Computed values

r2SCAN predicts that CaGa2Te4 [P-42m] (remark: doubtful) has a harmonic average of the effective mass of holes over crystal directions of 0.961 mₑ.

LAK predicts that Cd1 Hf1 N2 [I-42d] (remark: doubtful) has a harmonic average of the effective mass of holes over crystal directions of 1.072 mₑ.

LDA predicts that Ca3 Se4 Sn1 [Cmmm] has a harmonic average of the effective mass of holes over crystal directions of 0.710 mₑ.

MVS gives Bi1 Br6 In1 K2 [R3] a harmonic average of the effective mass of holes over crystal directions of 0.371 mₑ.

PBEsol gives TiSi3C4 [R3m] a harmonic average of the effective mass of holes over crystal directions of 0.732 mₑ, a modulus of rigidity (Hill average) of 85.19 GPa, a modulus of elasticity (Hill average) of 224.5 GPa, a single-crystal elastic constant C11 of 413.3 GPa and a single-crystal elastic constant C12 of 114.0 GPa.

r2SCAN+D3(BJ)+SOC gives K3H2F [P-3m1] (remark: doubtful) a harmonic average of the effective mass of holes over crystal directions of 2.513 mₑ.

r2SCAN gives Al1 Ga2 N5 Y2 [R-3m] a harmonic average of the effective mass of holes over crystal directions of 0.503 mₑ.

PBEsol+D3(BJ) predicts that As1 Na3 [Pm-3m] has a harmonic average of the effective mass of holes over crystal directions of 1.269 mₑ.

r2SCAN+D3(BJ)-ATM+SOC predicts that In1 S3 Y1 [Cmc2_1] has a harmonic average of the effective mass of holes over crystal directions of 0.660 mₑ.

r2SCAN predicts that Mg7S5SeTe [R3m] has a harmonic average of the effective mass of holes over crystal directions of 0.354 mₑ.

TASK predicts that AlSiSe [R-3m] has a harmonic average of the effective mass of holes over crystal directions of 0.489 mₑ.

r2SCAN predicts that Ba2MgS2Cl2 [I4/mmm] has a harmonic average of the effective mass of holes over crystal directions of 0.807 mₑ and a Γ-point frequency of the computational cell's topmost phonon branch of 373.3 cm^-1.

LDA predicts that Ag2 K1 P1 Se4 [I-42m] (remark: doubtful: the gap is so narrow that the bands may be inverted) has a harmonic average of the effective mass of holes over crystal directions of 0.521 mₑ.

r2SCAN+D3(BJ) predicts that At1 Br3 Hf4 N4 [Fmm2] has a harmonic average of the effective mass of holes over crystal directions of 0.555 mₑ, a Γ-point frequency of the computational cell's topmost phonon branch of 794.8 cm^-1 and a ΔE_mix vs. Pmmn HfNAt and Pmmn HfNBr of -0.982 meV atom⁻¹.

r2SCAN predicts that Ca1 Pd1 Te1 [F-43m] has a harmonic average of the effective mass of holes over crystal directions of 0.127 mₑ.

PBEsol predicts that Ba2 Bi2 O2 Se3 [C2/m] (remark: doubtful) has a harmonic average of the effective mass of holes over crystal directions of 0.556 mₑ.